| compound | system | theory | remark | elastic stiffness constant C$_{11}$ [GPa] | elastic stiffness constant C$_{22}$ [GPa] | elastic stiffness constant C$_{33}$ [GPa] | elastic stiffness constant C$_{23}$ [GPa] | elastic stiffness constant C$_{13}$ [GPa] | elastic stiffness constant C$_{12}$ [GPa] |
|---|---|---|---|---|---|---|---|---|---|
| polar orthorhombic (Pca21) HfO2 with Tb on 6.25% of the cation sites and compensating vacancies on 1.56% of the O sites | stress-free, one quasi-random Hf30Tb2O63 cell, single domain, axis 1 the long one and 3 along the polarization as counted from fluorite | r2SCAN+rVV10 | not checked against measurements | 386 | 394 | 388 | 129 | 118 | 152 |
| polar orthorhombic (Pca21) HfO2 with Al on 9.38% of the cation sites and V on 9.38% of the cation sites | stress-free, one quasi-random Hf26Al3V3O64 cell, single domain, axis 1 the long one and 3 along the polarization as counted from fluorite | r2SCAN+rVV10 | not checked against measurements | 211 | 338 | 367 | 128 | 66 | 76 |